First-principles data

We ran LDA against the same structure relaxed again on Y₂W₃O₁₂ in P1̄ (compare: structure) and found that its energy in LDA above the lower structure in its try's report is 62 meV per atom.